DFT results

At the PET-OMAD-S (machine-learned potential) level, GeSi4C in P3m1 shows a lowest zone-center optical phonon frequency (negative if imaginary) of 84.32 1/cm.
At the DFT-PBEsol level, monoclinic SnGe2N4 in P2_1/m shows a lowest zone-center optical phonon frequency (negative if imaginary) of 76.31 1/cm.
At the PET-OMat-S (machine-learned potential) level, Mn2RuGe in Ama2 shows a lowest zone-center optical phonon frequency (negative if imaginary) of 111.5 1/cm.
At the PET-MAD-S 1.6 (machine-learned potential) level, tetragonal InSc2Y2N5 in I4/mmm shows a lowest zone-center optical phonon frequency (negative if imaginary) of 105.1 1/cm.
According to PET-MAD-S 1.6 (machine-learned potential), MgGeN2 in P3m1 has a lowest zone-center optical phonon frequency (negative if imaginary) of 172.2 1/cm.
At the DFT-PBE level, Li2TaNbO6 in Amm2 shows a lowest zone-center optical phonon frequency (negative if imaginary) of 73.85 1/cm, an ε∞ (isotropic average) of 3.299 and a n_avg (long-wavelength limit, mean over directions) of 1.816.
According to DFT-PBEsol, tetragonal NbTaMgO6 in P-42_1m has a lowest zone-center optical phonon frequency (negative if imaginary) of -45.83 1/cm, an ε∞ (isotropic average) of 5.561, a n_avg (long-wavelength limit, mean over directions) of 2.358 and a birefringence n∥ − n⊥ relative to the optic axis of 0.101.
At the PET-OMat-S (machine-learned potential) level, monoclinic NiPdGeSi in P2_1/m shows a lowest zone-center optical phonon frequency (negative if imaginary) of 95.42 1/cm.
At the DFT-PBEsol level, monoclinic zinc metasilicate in C2/m shows a lowest zone-center optical phonon frequency (negative if imaginary) of 108.0 1/cm.
At the PET-OMat-S (machine-learned potential) level, trigonal Al2V3TiC2 in P3m1 shows a lowest zone-center optical phonon frequency (negative if imaginary) of 100.8 1/cm.
At the PET-MAD-S 1.6+D3(BJ) (machine-learned potential) level, In4Ga2Se5S in Cm shows a lowest zone-center optical phonon frequency (negative if imaginary) of 42.67 1/cm.
According to PET-OMat-S (machine-learned potential), monoclinic ZnSiPAs in Cc has a lowest zone-center optical phonon frequency (negative if imaginary) of 88.98 1/cm.
At the EAM (force field) level, orthorhombic ordered TaW0.5Mo0.5 in Immm shows a lowest zone-center optical phonon frequency (negative if imaginary) of 106.9 1/cm.
At the DFT-PBE level, rhombohedral TaSiC2 in R3m shows a lowest zone-center optical phonon frequency (negative if imaginary) of 140.2 1/cm.
At the MACE-MPA-0 (machine-learned potential) level, Ga3Sc2AlN6 in P31m shows a lowest zone-center optical phonon frequency (negative if imaginary) of 139.9 1/cm.
At the PET-OMat-S (machine-learned potential) level, tetragonal AlNiRuTa in P4mm shows a lowest zone-center optical phonon frequency (negative if imaginary) of 131.9 1/cm.
At the PET-MAD-S 1.6 (machine-learned potential) level, hexagonal WTa2N3 in P-62m shows a lowest zone-center optical phonon frequency (negative if imaginary) of 145.4 1/cm.
At the PBE+D3(BJ) level, hexagonal NbOSe in P6_3mc shows a lowest zone-center optical phonon frequency (negative if imaginary) of -505.1 1/cm.
According to DFT-PBEsol, monoclinic ordered Hf0.4Zr0.6N in C2/m has a lowest zone-center optical phonon frequency (negative if imaginary) of 118.8 1/cm.
At the PET-MAD-S 1.6 (machine-learned potential) level, tetragonal Cu2ThGe2 in I4/mmm shows a lowest zone-center optical phonon frequency (negative if imaginary) of -37.71 1/cm.
At the PET-OMat-S (machine-learned potential) level, Ti2VCN2 in Immm shows a lowest zone-center optical phonon frequency (negative if imaginary) of 164.0 1/cm.
According to DFT-PBEsol, rhombohedral ordered Ga0.6Al0.4As0.8Sb0.2 in R3m has a lowest zone-center optical phonon frequency (negative if imaginary) of 41.18 1/cm.
According to PET-OMat-S (machine-learned potential), GaAlNP in P3m1 has a lowest zone-center optical phonon frequency (negative if imaginary) of 121.3 1/cm.
At the DFT-PBE level, Al2NP in P3m1 shows a lowest zone-center optical phonon frequency (negative if imaginary) of 145.7 1/cm.
At the DFT-r2SCAN level, orthorhombic molybdenum tetraboride in Immm shows a lowest zone-center optical phonon frequency (negative if imaginary) of 304.9 1/cm.
At the MACE-MPA-0+D3(BJ) (machine-learned potential) level, WMoSe3Te in P2/m shows a lowest zone-center optical phonon frequency (negative if imaginary) of 21.56 1/cm.
At the MACE-MPA-0+D3(BJ) (machine-learned potential) level, HfPtS2Se2 in Pm shows a lowest zone-center optical phonon frequency (negative if imaginary) of 70.81 1/cm.
According to DFT-PBE, MgLaAuAl in F-43m has a lowest zone-center optical phonon frequency (negative if imaginary) of 76.61 1/cm.
At the Tersoff (force field) level, rhombohedral Si9C in R3m shows a lowest zone-center optical phonon frequency (negative if imaginary) of 92.84 1/cm.
At the SevenNet-0+D3(BJ) (machine-learned potential) level, BiSbSe2Te in R3m shows a lowest zone-center optical phonon frequency (negative if imaginary) of 38.84 1/cm.
According to PET-OMAD-S (machine-learned potential), trigonal InCuAg2 in P3m1 has a lowest zone-center optical phonon frequency (negative if imaginary) of 53.54 1/cm.
At the PET-MAD-S 1.6 (machine-learned potential) level, rhombohedral Sn2AsI in R-3m shows a lowest zone-center optical phonon frequency (negative if imaginary) of 44.18 1/cm.